Computed values

Compound & Case & Theory & Remark & Core-level Zn 2p3/2 binding energy (from the vacuum level of the adsorbate-free surface, calibrated to one measured line) [eV] \\
\hline
hydroxylated wurtzite ZnO(0001), with 5.6 bridging OH per nm² & surface Zn atom (bonded to 3 O, and to N of the adsorbate; 1.4 Å below the adsorbate-free surface's top heavy atom) beside intact adsorbed pyridine, coverage 0.92 per nm² & PBEsol ΔSCF on r²SCAN+rVV10 geometries & the slab has an unscreened polarization field; the slab's own field lowers the top's lines by roughly 0.2 eV against the substrate's; its calibration, in a metal, may not carry over; a bond of the surface opens & 1024.36 \\